| compound | space group | system | theory | result |
|---|---|---|---|---|
| SbTeSe | C2/m | substitutional germanium impurity at the antimony site, 1 in 12 | DFT-r2SCAN | lattice parameter along the a axis 14.30 Å; length of lattice vector b 4.170 Å; unit-cell edge length c 6.927 Å; average distance from the impurity site to the 6 nearest atoms 2.900 Å; ΔV/V (per-atom volumes) -1.744 % |
| MgPtIn4 | I4/mcm | Co substituting for Pt, 1 in 4 | DFT-r2SCAN | lattice parameter along the a axis 6.888 Å; unit-cell edge length c 11.04 Å; average distance from the impurity site to the 10 nearest atoms 2.787 Å; ΔV/V (per-atom volumes) -1.365 % |
| Sc₄RhNi₂Zn | R3̄m | substitutional ruthenium impurity at the rhodium site, 1 in 4 | DFT-r2SCAN | lattice parameter along the a axis 4.533 Å; unit-cell edge length c 22.32 Å; average distance from the impurity site to the 8 nearest atoms 2.742 Å; ΔV/V (per-atom volumes) -0.109 % |
| Ti3CrTe8 | R-3m | - | rVV10 | lattice parameter along the a axis 7.598 Å; unit-cell edge length c 20.48 Å |